DFT results

r²SCAN ΔSCF gives gallium incorporated on the zirconium sublattice complexed with carbon incorporated on the oxygen sublattice in baddeleyite (zirconia) (charge +1, on the O site with 3 Zr at 2.05 to 2.16 Å, atom: Zr with 6 O at 2.05 to 2.28 Å and 1 C at 2.40 Å, 2.1 Å from the defect) (remark: such values missed their lab check, which had only other elements) a ΔBE(Zr 3d) vs. defect-free bulk of -0.44 eV, a Zr 3d BE shift due to initial-state effects, relative to the perfect lattice of -0.08 eV and a final-state term of the Zr 3d CLS (referenced to the defect-free bulk) of -0.36 eV.
HSE06 ΔSCF predicts that a Zr atom (bonded to 6 O at 1.98 to 2.79 Å; 2.3 Å from the defect's centre; 1.7 Å into the amorphous ZrO2 from the interface) at an O vacancy (charge +2; 1.8 Å into the amorphous ZrO2 from the interface) in a stack of ZrO₂ on Al₂O₃ (both amorphous) (remark: atoms' shifts narrowly missed their lab check; one small model of the interface; includes a wider rearrangement of the stack) has a Zr 3d chemical shift from the average binding energy in the bulk-like region of the amorphous ZrO₂ in the absence of the defect of 0.72 eV.
HSE06 ΔSCF on r²SCAN geometries gives nitrogen incorporated on the oxygen sublattice complexed with nitrogen incorporated on the oxygen sublattice in zircon-type ZrSiO₄ (charge 0, atom: Zr with 2 N at 2.07 to 2.24 Å and 6 O at 2.10 to 2.41 Å, 2.1 Å from the defect) (remark: such values missed their lab check, which had only other elements) a ΔBE(Zr 3d) vs. defect-free bulk of -1.14 eV.
PBEsol ΔSCF on HSE06 geometries gives a Zr atom (bonded to 1 H at 2.00 Å and 6 O at 2.06 to 2.20 Å; bonded to the added H; 1.6 Å into the orthorhombic Hf0.5Zr0.5O2 from the interface) at an O vacancy with added 2 H (charge +2; at the interface) in a stack of (100)-oriented orthorhombic Hf₀.₅Zr₀.₅O₂ on amorphous SiO₂ (remark: atoms' shifts narrowly missed their lab check; one small model of the interface; the alloy is an ordered stand-in) a Zr 3d binding energy shift with respect to the same atom without the defect of 0.69 eV, a Zr 3d core-level shift in the initial-state approximation, with respect to the same atom in the absence of the defect of 0.83 eV and a final-state component of the Zr 3d CLS vs. the same atom in the defect-free cell of -0.14 eV.